Calculated properties

compound & space group & method & remark & ΔH$_{f}$ [eV per atom] \\
\hline
ZrNb$_{3}$Os & R3m & LDA & doubtful: it includes the strain energy of another functional's geometry & -0.14 \\
MgInB$_{4}$ & P6/mmm & LDA & doubtful: it includes the strain energy of another functional's geometry & 0.20 \\
Hf$_{3}$O & R32 & MACE-MPA-0 (machine-learned potential) & - & -1.44 \\
Pd$_{2}$ScTe$_{3}$ & P$\bar{3}$m1 & r2SCAN & - & -0.60 \\